Simulation summary

bare Rh(111), surface Rh atom (bonded to 9 Rh, and to O of the adsorbate; 0.1 Å above the adsorbate-free surface's top heavy atom) beside the adsorbed product of the step W(CO)5* → W(CO)4* + CO* (earlier: W(CO)6 dissociates at its bond to CO), coverage 1.01 per nm²; PBEsol ΔSCF on r2SCAN+rVV10 geometries (remark: its lab check passed, but had no case like this; the product may have lower forms); binding energy of the Rh 3d5/2 photoemission line (zero at the Fermi level, calibrated using one measured line) 306.82 eV; Rh 3d5/2 relative binding energy (substrate line set to zero) -0.40 eV